DFT results

Crystal; Symmetry; System; Functional; Remark; Highest Γ-point phonon frequency [cm⁻¹]
RbLi2BiBr3Cl3; P1; +0.5% biaxial strain in the (100) plane; r²SCAN; without LO-TO splitting; 276